Computed values

A free-standing 1.35 nm diameter [110] nanowire of CoSi in P213 (84 atoms per repeat, as Co42Si42) was studied in r²SCAN, where its share of the bulk's bonds lost in the ideal cut (bonds of up to 2.75 Å) equals 18 % and its share of undercoordinated atoms in the ideal cut equals 57 %.
Within r²SCAN-D4/SMD//B3LYP-D4 with no outer waters, the aqueous conversion of [Zr(C2H4NO2)2(OH)3]⁻ (pentagonal bipyramidal, singlet, ligand bound by 2 amine N and 2 carboxyl O) to [Zr(C2H4NO2)2(OH)3(H2O)]⁻ (dodecahedral, singlet, ligand bound by 2 amine N and 2 carboxyl O) (balanced by liquid water; ligand, in any protonation state: glycinate) (remark: not checked against measurements) is found to have a standard Gibbs energy change at 25 °C of 28.4 kJ/mol.
Within LAK on r²SCAN geometries, an O atom (bonded to 2 In and 2 Zn at 1.94 to 2.16 Å) in indium zinc oxide (amorphous, 1 In per 1 Zn) (undefected host, quenched structure no. 5) (remark: such values missed their lab check; a learned potential made the glass) is found to have a quadrupole coupling C_Q of ¹⁷O of -2.42 MHz.
a-La$_{2}$O$_{3}$/a-SiO$_{2}$ interface with a nearby oxygen vacancy (1.2 Å into the amorphous SiO2 from interface 1, total charge 0, reaction: Si-Si + a free H atom → Si• + H-Si, or a bridge of H) was studied in RPBE (remark: one path at one site in one model; may include a change elsewhere in the stack; not checked against measurements), where its energy of the transition state relative to the neutral site alone and a free H atom equals 0.09 eV and its energy of the final state relative to the neutral site alone and a free H atom equals -1.01 eV.